HISS predicts that the V_S + 2F defect close to the a-HfO₂/1L-MoS₂ interface (at a depth of 1.5 Å in single-layer MoS₂ from interface 1) (remark: one site in one model; shallow levels aren't counted; the defect moves or rebonds away from this site; includes a wider rearrangement of the stack) has a charge state of lowest formation energy for EF at the MoS₂ monolayer VBM of 2 e and a stable charge state with the Fermi level at the conduction band minimum of monolayer MoS₂ of -1 e.